Computed values

r²SCAN predicts that YMg14Ti in Pm, #6 has a cell volume per atom of 22.9 A^3/atom. r²SCAN predicts that Nb6VRh in I4/mmm, #139 has an EFG V_zz (V) of -4.89 ×10²¹ V/m², a V quadrupolar asymmetry parameter η_Q of 0.03, an unsigned quadrupole coupling constant (QCC) of V of 6.15 MHz, a highest V NQR frequency of 1.32 MHz, an EFG V_zz (Rh) of 1.43 ×10²¹ V/m² and a Rh quadrupolar asymmetry parameter η_Q of 0.07. r²SCAN predicts that NbIrGa in P-6m2, #187 has a reflectance (λ = 450 nm) of 58 %, a reflectance (λ = 550 nm) of 55 %, a reflectance (λ = 633 nm) of 50 % and a reflectance (λ = 650 nm) of 49 %. r²SCAN predicts that K2CaThO4 in P2/m, #10 has a hole effective mass at 14° from [10−1] of 1.1 m0, a hole mass along the b-axis of 4.7 m0 and a hole effective mass at 10° from [101] of 7.9 m0. r²SCAN predicts that Ca3SeS2 in Immm, #71 has a bulk modulus B of 58 GPa. r²SCAN+rVV10 shifted to the HSE06 gap gives Tl3La3NpS8 in R-3m, #166 a calculated offset of the absorption onset above the band gap of 0.96 eV, a photon energy at which the direct absorption coefficient reaches 10 μm⁻¹ of 3.55 eV, a direct absorption coefficient at 589 nm of 0.00 per μm and an ideal solar cell efficiency for a 0.5 μm thick absorber with direct absorption only of 6.6 %. r²SCAN predicts that TiMnCu4Al2 in P4/mmm, #123 has a bare Drude plasma energy of 4.38 eV, a smallest eigenvalue of the unscreened plasma frequency tensor of 4.26 eV, a lowest plasmon frequency of 15.20 eV, a solar absorptance at zero transmittance of 46 %, a T_vis of a 10 nm film of 29 % and a spectral extent of optical hyperbolicity of 0.00 eV. r²SCAN+rVV10 gives Rb4La3USe8 in R-3m, #166 a calculated band gap including spin-orbit coupling of 0.40 eV. r²SCAN gives TiAgIn in Cmcm (remark: metallic, and in good metals electrons carry most of the heat) a bulk-to-shear modulus ratio of 2.43, a speed of longitudinal sound waves of 4.37 km/s, a transverse sound velocity of 2.25 km/s, an average speed of sound of 2.52 km/s, a Debye characteristic temperature of 283 K and a minimum phonon thermal conductivity of 0.70 W m-1 K-1. r²SCAN gives CaNiPaS4 in P21/m an occupation n_3d per Ni atom of 8.7, a mean energy of the filled nickel 3d states measured from the Fermi level of -1.88 eV, an occupation n_6d per Pa atom of 2.8, an occupation n_5f per Pa atom of 1.7, a mean energy of the filled protactinium 5f states measured from the Fermi level of -1.83 eV and an occupation n_3p per S atom of 4.6. r²SCAN gives Sc3ZrFe8 in R3m, #160 a bulk modulus B of 134 GPa. r²SCAN+U predicts that KNa2FeO3 in Pnma has a VB1–VB2 splitting in the spin channel of the VBM of 0.00 eV. r²SCAN predicts that TmZnAl in P6_3/mmc, #194 has a reflectance (λ = 450 nm) of 37 %, a reflectance (λ = 550 nm) of 44 %, a reflectance (λ = 633 nm) of 56 % and a reflectance (λ = 650 nm) of 58 %. r²SCAN+rVV10 predicts that Ca2GeSe4 in P2_1, #4 has an n-type DOS effective mass of 0.69 m0, a N_c at room temperature of 1.4e+19 cm^-3, an energy separation to the next conduction band of 0.28 eV, a hole effective mass of 1.4 m0, a density-of-states mass m_d* for holes of 2.8 m0 and a valence-band effective DOS at room temperature of 1.2e+20 cm^-3. r²SCAN predicts that Sc4RhPd2Ag in R-3m, #166 has a bulk modulus B of 116 GPa. r²SCAN+rVV10 gives Ba2MgBiSb in Cmc2_1, #36 a mean atoms-in-molecules (AIM) basin volume for Ba of 31.5 Å3, a mean atoms-in-molecules (AIM) basin volume for Mg of 9.2 Å3, a mean atoms-in-molecules (AIM) basin volume for Bi of 65.9 Å3 and a mean atoms-in-molecules (AIM) basin volume for Sb of 55.9 Å3. r²SCAN shifted to the HSE06 gap predicts that BaZnTi2O6 in C2/c has a long-wavelength limit of the optical refractive index n_∞ of 1.91, a high-frequency dielectric constant of 3.64, an index of refraction n for 589 nm light of 1.95, a Δn(λ → ∞) of 0.082, a Δn at 589 nm of 0.090 and an Abbe number of 31. r²SCAN+rVV10 gives AgTeS2O8 in C2/m, #12 a shear modulus of 15.4 GPa, a Young's modulus (Y) of 40.4 GPa, a lateral contraction ratio ν of 0.31, a density ρ of 4.29 g/cm3, a K of 29.4 GPa and an A^U of 2.4. r²SCAN gives Na3POS3 in Cmc21 an occupation n_3p per P atom of 1.7, a DOS-weighted average of E − E_VBM over occupied P 3p states of -5.12 eV, an occupation n_2p per O atom of 5.1, a DOS-weighted average of E − E_VBM over occupied O 2p states of -3.49 eV, an occupation n_3p per S atom of 4.8 and a DOS-weighted average of E − E_VBM over occupied S 3p states of -1.53 eV. HSE06 predicts that TiW3(PO4)6 in P1, #1 has a calculated energy gap of 1.26 eV. r²SCAN predicts that ScTiRh4Al2 in P4/mmm, #123 has an Im ε_inter at ħω = 0.5 eV of 12, an Im ε_inter at ħω = 0.75 eV of 13, an Im ε_inter at ħω = 1 eV of 20, an Im ε_inter at ħω = 1.25 eV of 25, an Im ε_inter at ħω = 1.5 eV of 22 and an Im ε_inter at ħω = 2 eV of 20. r²SCAN predicts that WB2 in R-3m, #166 has a ratio of absorption cross-section to particle volume for a small sphere suspended in water at wavelengths of 400 to 700 nm of 15 μm²/μm³ and a ratio of absorption cross-section to particle volume for a small sphere suspended in water at wavelengths of 700 to 1350 nm of 6.3 μm²/μm³. r²SCAN predicts that SrAl2O(BO3)2 in R-3c, #167 has a C11 of 195 GPa, a C12 of 64.8 GPa, a C13 of 69.4 GPa, a C33 of 143 GPa, a C44 of 16.5 GPa and a C14 of -10.0 GPa. r²SCAN predicts that Ti4RuRh3 in P4/mmm, #123 has a perceptual lightness L* of 74, an a* coordinate in CIELAB color space of 1, a b* of -4 and a chroma C* of 4.